Calculated properties

DFT (LDA) predicts that CsTlIn2I4 in #10 (remark: doubtful) has a mean electron effective mass of 0.34 m_e.

DFT-r2SCAN gives CsZnInCl6 in #149 a mean electron effective mass of 0.79 m_e.

TM predicts that ordered Mg0.8Cd0.2S in #160 has a mean electron effective mass of 0.27 m_e.

DFT-HSE06 gives KPN2 in Fd-3m a mean electron effective mass of 0.47 m_e.

DFT-r2SCAN predicts that Ba2Sr4Se3Te3 in #12 (remark: doubtful) has a mean electron effective mass of 0.39 m_e.

DFT-r2SCAN predicts that CaZn4S4Se in #160 has a mean electron effective mass of 0.20 m_e.

mTASK gives SrSc2O4 (strontium scandate) in #12 a mean electron effective mass of 1.94 m_e.

optB86b-vdW predicts that LiLa2NbO6 in #146 (remark: doubtful) has a mean electron effective mass of 2.11 m_e.

DFT (LDA) gives YAgPb2S4 in #10 (remark: doubtful) a mean electron effective mass of 0.44 m_e.

LAK gives Cs2Mg2Si2O7 in #162 a mean electron effective mass of 0.40 m_e.

rVV10 predicts that Zr2Sn2PtS10 in P-3m1 has a mean electron effective mass of 0.58 m_e.

DFT (LDA) predicts that Ca3BeN2O in #123 (remark: doubtful) has a mean electron effective mass of 0.62 m_e.